1. LaSI [R-3m, no. 166]: r2SCAN+D3(BJ) (remark: without LO-TO splitting) highest zone-center phonon 261 cm-1
2. YGa4N5 [I4/m]: hybrid DFT (HSE06) theoretical smallest direct gap 2.839 eV
3. In<sub>3</sub>Al<sub>2</sub>P<sub>3</sub>As<sub>2</sub> [R3m, no. 160], under 1.5 GPa: hybrid DFT (HSE06) theoretical band gap 1.56 eV
4. Pt<sub>2</sub>AgAu [P2/m, no. 10], (001) plane strained biaxially by +2%, remaining dimensions unchanged: PET-MAD-S 1.6 (machine-learned potential) lowest optical phonon at the zone centre (negative if imaginary) 64.14 cm⁻¹
5. HgAlSe [P-6m2, no. 187]: MACE-MPA-0 (machine-learned potential) (remark: without LO-TO splitting) highest zone-center phonon 366 cm-1
6. MoW3O12 [P1]: DFT (r2SCAN) bulk modulus 45 GPa
7. Si<sub>5</sub>CGe<sub>4</sub> [I-4m2, no. 119], under 3 GPa: MACE-MPA-0 (machine-learned potential) (remark: without LO-TO splitting) highest zone-center phonon 508 cm-1
8. Cd<sub>4</sub>GeS<sub>5</sub> [I4/mmm, no. 139]: hybrid DFT (HSE06) formation energy -0.54 eV/atom